Computed values

pristine Cu(110), recoil ejection of Cu from the surface, kick 50° from the outward normal at a random open azimuth to the Cu atom, which has 7 Cu-Cu bonds to the surface and is outermost, 0.72 nm² cell at 0 K by r²SCAN (remark: this method missed its lab check on differences between elements' cohesive energies) -> energy cost of removing a neutral copper atom with all atomic positions fixed 4.24 eV
reconstructed bare monoclinic HfO2(001) with O then replaced by 2 F at 0.9 per nm², recoil ejection of F from the surface, kick along the outward normal to the F atom, which has 2 F-Hf bonds to the surface and is outermost, 1.06 nm² cell at 0 K by PBEsol on r²SCAN geometries (remark: not checked against measurements) -> energy cost of removing a neutral fluorine atom with all atomic positions fixed 7.62 eV